{"compound": "MgO4Sn2", "space_group": "No. 12", "method": "PBEsol", "remark": "doubtful: it includes the strain energy of another functional's geometry", "energy relative to the Imma phase [meV/atom]": 50.48}
{"compound": "CoFe", "space_group": "No. 65", "method": "PET-OMat-S (machine-learned potential)", "energy relative to the Imma phase [meV/atom]": 22.48}
{"compound": "cubic HfO3Pb", "space_group": "No. 221", "method": "PBE", "energy relative to the Imma phase [meV/atom]": 25.70}
{"compound": "cubic BaO3Sn", "space_group": "No. 221", "method": "r2SCAN", "remark": "doubtful: it includes the strain energy of another functional's geometry", "energy relative to the Imma phase [meV/atom]": -0.24}
{"compound": "AlSe3Y", "space_group": "No. 194", "method": "revTPSS", "remark": "doubtful: it includes the strain energy of another functional's geometry", "energy relative to the Imma phase [meV/atom]": -26.17}
{"compound": "tetragonal perovskite BaO3Pb", "method": "r2SCAN", "remark": "doubtful: it includes the strain energy of another functional's geometry", "energy relative to the Imma phase [meV/atom]": 1.17}
{"compound": "cubic perovskite O3SnSr", "method": "PBEsol+D3(BJ)", "energy relative to the Imma phase [meV/atom]": 46.92}
{"compound": "spinel MgO4V2", "method": "SevenNet-l3i5 (machine-learned potential)", "remark": "not the ground state", "energy relative to the Imma phase [meV/atom]": -63.29}
{"compound": "MgF2", "space_group": "Pa-3", "method": "PET-MAD-S 1.6 (machine-learned potential)", "energy relative to the Imma phase [meV/atom]": -106.5}
{"compound": "Sr2PbO4-type Cd2O4Sn", "method": "PBE", "energy relative to the Imma phase [meV/atom]": 0.31}
{"compound": "rhombohedral LaAlO3", "space_group": "R-3c", "method": "PBEsol", "energy relative to the Imma phase [meV/atom]": 0.02}
{"compound": "CuIn", "space_group": "R-3m", "method": "PBE", "remark": "doubtful: it includes the strain energy of another functional's geometry", "energy relative to the Imma phase [meV/atom]": 61.88}
{"compound": "beta-quartz O2Si", "method": "PBEsol", "energy relative to the Imma phase [meV/atom]": 0.44}
{"compound": "AlO3Y", "space_group": "No. 167", "method": "LDA", "remark": "doubtful: it includes the strain energy of another functional's geometry", "energy relative to the Imma phase [meV/atom]": 1.89}